Calculated properties

crystal & space group & theory & remark & result \\
\hline
trigonal AlLaSiO5 & P31 & r2SCAN & - & calculated density 4.40 g/cm3; formation energy with respect to competing phases 62 meV per atom; cohesive energy Ec 6.67 eV/atom \\
LiCr2O4 & Imma & r2SCAN & - & calculated energy band gap 1.4 eV \\
cubic VTl3S4 & I-43m & PBE & - & net magnetization 0.0 Bohr magnetons per atom \\
BaHfS3 & Pnma & the Wannier-Mott model (on r2SCAN's masses and permittivity) & by the Wannier-Mott model & calculated exciton binding energy Eb accounted for in the optical band gap 0.04 eV \\
triclinic NiAgF6 & P-1 & r2SCAN+U & - & largest local moment 1.04 Bohr magnetons; magnetization 0.00 T \\
orthorhombic NpBaO3 & Pnma & PBE & - & largest local moment 2.58 Bohr magnetons; magnetization 0.41 T; magnitude of the spin polarization at the Fermi level 100 %; energy of the lowest non-ferromagnetic order relative to the ferromagnetic state 28 meV per magnetic atom \\
CaCu5-type Ni5Y & - & r2SCAN & - & net magnetization 0.3 Bohr magnetons per atom \\
rhombohedral Ta2CaO6 & R3 & r2SCANh & - & net magnetization 0.0 Bohr magnetons per atom \\
triclinic SnNi2Sb3As2 & P-1 & r2SCAN & - & formation energy per atom -0.1 eV/atom \\
hexagonal Ni3Sc2As & P63/mmc & PBE & - & net magnetization 0.0 Bohr magnetons per atom \\
cubic Rh2Sr3Si3O12 & Ia-3d & r2SCAN & - & calculated density 5.20 g/cm3; formation energy with respect to competing phases 61 meV per atom; cohesive energy Ec 5.83 eV/atom \\
monoclinic MoWCr2O8 & P2 & r2SCAN & - & calculated density 6.74 g/cm3; formation energy with respect to competing phases 54 meV per atom; cohesive energy Ec 5.88 eV/atom \\